First-principles data

| formula | space group | system | theory | surface formation energy [J/m2] |
|---|---|---|---|---|
| Ni5Pd | Cmmm | (131) facet | r2SCAN | 1.88 |
| HgTiNbAsS2 | R3m | (0001) facet | r2SCAN+rVV10 | 0.26 |